Simulation summary

r2SCAN+rVV10 gives CO on the TiN(111) surface passivated by 1 ML of oxygen in the next nitrogen lattice sites, a third of it O-H groups and the rest bare O (non-dissociative adsorption, θ = 1.08 nm⁻²) (remark: an idealized termination) a shortest nonbonded distance from adsorbate C to surface Ti of 3.52 Å and a largest change in C-O bond length on adsorption of 0.001 Å.